Simulation summary

compound  case  functional  remark  E_sol (α-cristobalite in, m-ZrO2 out) [eV per Si]  vacuum-level step change ΔΔE_vac (doped minus undoped, dopant side minus opposite side) [eV]
free-standing (010) slab of polar orthorhombic (Pca21) ZrO2 with 6 cation layers  polar c axis, 2×1 lateral cell of 54 Å², no passivation, 1 substitutional Si on Zr in the first cation layer  r²SCAN+rVV10  not checked against measurements  -0.218  -0.12